{"compound": "melt-quenched amorphous InGaZnO4 (quench rate 270 K/ps)", "system": "O atom (bonded to 3 In and 1 Zn; 3.03 Å from the defect) at interstitial H (charge -1; as H on metal; nearest metals In at 1.8 Å, Zn at 2.0 Å, Zn at 2.5 Å, Ga at 3.2 Å and Zn at 3.2 Å)", "method": "LAK on r2SCAN geometries", "remark": "such values missed their lab check; a learned potential made the glass; usually not the lowest form at this charge; includes a lasting rearrangement of the glass", "¹⁷O quadrupole coupling constant (C_Q) [MHz]": 2.66}